First-principles data

the Ge5Si(100) surface (Imm2, no. 44) (4.0-Å-thick slab passivated with hydrogen) was studied in DFT (PBEsol), where its CBM depth below vacuum equals 2.99 eV. A sheet of Mg4I5Br3 (Cm) (1 layer) was studied in r²SCAN+D3(BJ), where its CBM depth below vacuum equals 2.40 eV. Within PBE+D3(BJ), the InGaPSb(11-20) surface (R3m, no. 160) (film 8.6 angstroms in thickness) is found to have a CBM depth below vacuum of 3.95 eV. Within DFT (PBE), the (11-20) surface plane of KYF4 (potassium yttrium fluoride) (R-3m, no. 166) (film 10.1 angstroms in thickness) is found to have a CBM depth below vacuum of 1.26 eV. Within revPBE, a 2D slab of ordered Sn0.5Ge0.5S is found to have a CBM depth below vacuum of 3.02 eV. Within DFT (PBEsol), the In4GaAs4Sb(11-20) surface (R3m, no. 160) (film 6.5 angstroms in thickness) is found to have a CBM depth below vacuum of 4.57 eV. Within DFT (r2SCAN), the SiO2(010) surface (Pna2_1, no. 33) (film 10.6 angstroms in thickness) is found to have a CBM depth below vacuum of 3.99 eV. When SiO2 (amorphous) is measured, the electron affinity is 0.9 eV (300 K, approximate). Within HSE06@PBE, the (001) surface plane of clausthalite (PbSe) (film 12.4 angstroms in thickness) is found to have a CBM depth below vacuum of 3.38 eV. Experiment gives PbSe (Fm-3m) an electron affinity of 4.2 eV. the hexagonal La2O3(0001) surface (film 12.1 angstroms in thickness) was studied in PBE+D3, where its CBM depth below vacuum equals 1.42 eV. Experiment gives La2O3 (P-3m1) an electron affinity of 1.9 eV. Within DFT (PBE), the Ga3PAs2(010) surface (Imm2, no. 44) (film 6.0 angstroms in thickness) is found to have a CBM depth below vacuum of 4.72 eV. Within r²SCAN+rVV10, a sheet of orthorhombic PdS2 (Pbca) (1 layer) is found to have a CBM depth below vacuum of 4.31 eV. the ordered Ge0.75Si0.25(10-10) surface (P6_3mc, no. 186) (3.4-Å-thick slab passivated with hydrogen) was studied in PBE+D3(BJ), where its CBM depth below vacuum equals 3.08 eV. Within hybrid DFT (HSE06), a sheet of WMoTe4 is found to have a CBM depth below vacuum of 3.57 eV. The (110) surface plane of InSb (indium antimonide) (film 9.4 angstroms in thickness) was studied in DFT (r2SCAN), where its CBM depth below vacuum equals 3.85 eV. As measured, it has an electron affinity of 4.59 eV (single crystal, (110) face, photoelectric threshold minus gap). Within PBE+D3, a 2D slab of SnGeSb4Te8 (Cm, no. 8) (layer count 1) (remark: doubtful) is found to have a CBM depth below vacuum of 4.69 eV. A 2D slab of yellow TlI (4-layer-thick film) was studied in DFT (PBE), where its CBM depth below vacuum equals 2.77 eV. In experiments on TlI (Cmcm), the electron affinity is 3 eV. the monoclinic HfO2(010) surface (P2_1/c, no. 14) (film 5.2 angstroms in thickness) was studied in hybrid DFT (HSE06), where its CBM depth below vacuum equals 1.74 eV. Measurements on HfO2 (phase not stated) find an electron affinity of 2.7 eV. Within DFT (PBE), the (100) surface plane of InGa2As3 (indium gallium arsenide) (Imm2, no. 44) (film 4.1 angstroms in thickness) is found to have a CBM depth below vacuum of 3.66 eV. Within DFT (PBEsol), Te-site Se (next to 2 Bi and 1 Sb) in a sheet of BiSbTe3 (1-in-12 replacement) (remark: doubtful) is found to have a CBM depth below vacuum of 4.37 eV. Within DFT (PBE), a 2D slab of HfSnS3Se (Cm, no. 8) (layer count 1) (remark: doubtful) is found to have a CBM depth below vacuum of 6.36 eV. Within hybrid DFT (HSE06), the (100) surface of SnGeO4 (P-421m) (4.7 Å film) is found to have a CBM depth below vacuum of 5.55 eV. the orthorhombic CaCl2(010) surface (Pnnm, no. 58) (film 13.0 angstroms in thickness) was studied in DFT (PBEsol), where its CBM depth below vacuum equals 2.52 eV. Within PBEsol+D3(BJ), the LiBC5(010) surface (Amm2, no. 38) (film 15.3 angstroms in thickness) is found to have a CBM depth below vacuum of 5.00 eV. Within DFT (PBEsol), the (001) surface plane of KH (potassium hydride) (Fm-3m, no. 225) (film 5.6 angstroms in thickness) (remark: doubtful: the cell, or its vacuum, may be too small for this result) is found to have a CBM depth below vacuum of 0.69 eV.